r2SCAN meta-GGA predicts that AlScCu$_{2}$O$_{4}$ in Pbcn has a formation energy from the elements of -2.40 eV/atom.
r2SCAN meta-GGA predicts that Zn$_{5}$AgC$_{3}$ in P6mm has a formation energy from the elements of 0.12 eV/atom.
r2SCAN meta-GGA gives Ag$_{2}$NO$_{3}$F in P$\bar{6}$m2 a formation energy from the elements of -0.42 eV/atom.
r²SCAN+U gives CuNi2CrO6 in P21/m a formation energy from the elements of -1.30 eV/atom.
r2SCAN meta-GGA predicts that GaGeSi$_{2}$N$_{5}$ in Cm has a formation energy from the elements of -0.64 eV/atom.
r2SCAN meta-GGA predicts that barium orthoborate (Ba$_{3}$(BO$_{3}$)$_{2}$) in R$\bar{3}$m (no spin) has a formation energy from the elements of -3.00 eV/atom.
r²SCAN+rVV10 gives Bi$_{2}$SbO$_{2}$S$_{2}$F in I4mm a formation energy from the elements of -1.20 eV/atom.
r2SCAN meta-GGA gives AuSr$_{3}$PO$_{2}$ in Pbcm a formation energy from the elements of -2.07 eV/atom.
r2SCAN meta-GGA predicts that Zn$_{2}$Ag$_{2}$SiO$_{5}$ in P$\bar{1}$ has a formation energy from the elements of -1.60 eV/atom.
r2SCAN meta-GGA predicts that ReSc$_{2}$ in Pm has a formation energy from the elements of -0.15 eV/atom.
HSEsol gives CuThAsSe in P2$_{1}$/c a formation energy from the elements of -1.24 eV/atom.
r2SCAN meta-GGA predicts that AlBiO$_{3}$ in Cc has a formation energy from the elements of -2.27 eV/atom.
r2SCAN meta-GGA predicts that Co2Ru5 in P-3m1 has a formation energy from the elements of 0.06 eV/atom.
r2SCAN meta-GGA predicts that AgPt$_{3}$Ti$_{2}$ in Pma2 has a formation energy from the elements of -0.77 eV/atom.
r2SCAN meta-GGA gives Cu4HfO4 in P2/c a formation energy from the elements of -1.52 eV/atom.
r2SCAN meta-GGA gives CaPd5C3 in P-3 a formation energy from the elements of -0.19 eV/atom.
r2SCAN meta-GGA gives CuSi$_{3}$ in P$\bar{3}$m1 a formation energy from the elements of 0.08 eV/atom.
r2SCAN meta-GGA predicts that Be$_{2}$MnZrB$_{2}$ in P$\bar{3}$m1 has a formation energy from the elements of -0.43 eV/atom.
r2SCAN meta-GGA gives Pt$_{2}$CoMo in C2/m a formation energy from the elements of -0.27 eV/atom.
r²SCAN+rVV10 predicts that MgMn2Rh2P4 in Cmcm has a formation energy from the elements of -0.62 eV/atom.
DFT (PBEsol) gives GaMoIr$_{2}$ in I4/mmm a formation energy from the elements of -0.22 eV/atom.
r²SCAN+rVV10 predicts that ZnTi2GeS6 in Pmn21 has a formation energy from the elements of -1.11 eV/atom.
r2SCAN meta-GGA gives Ti$_{3}$InN$_{5}$ in Pm a formation energy from the elements of -1.27 eV/atom.
r2SCAN meta-GGA predicts that Ni$_{2}$Cr$_{3}$C in P4$_{1}$32 has a formation energy from the elements of 0.07 eV/atom.
r2SCAN meta-GGA gives NbGaO$_{2}$ in P$\bar{6}$m2 a formation energy from the elements of -2.02 eV/atom.
r²SCAN+rVV10 predicts that Rh$_{2}$PtSe$_{5}$ in P$\bar{1}$ has a formation energy from the elements of -0.46 eV/atom.
r2SCAN meta-GGA predicts that Hf$_{2}$CdO$_{5}$ in Cc has a formation energy from the elements of -3.11 eV/atom.
r²SCAN+rVV10 gives triclinic Bi2IrSe5 in P-1 a formation energy from the elements of -0.30 eV/atom.
r²SCAN+rVV10 gives FeZnBi$_{2}$Te$_{5}$ in P2/c a formation energy from the elements of -0.24 eV/atom.
r²SCAN+rVV10 gives GeSb$_{2}$Se$_{5}$ in R$\bar{3}$m a formation energy from the elements of -0.12 eV/atom.
r²SCAN+U+rVV10 predicts that SnCo$_{2}$NiO$_{6}$ in Pc has a formation energy from the elements of -1.32 eV/atom.
r²SCAN+rVV10 predicts that Zn$_{2}$SiTe$_{4}$ in I$\bar{4}$ has a formation energy from the elements of -0.33 eV/atom.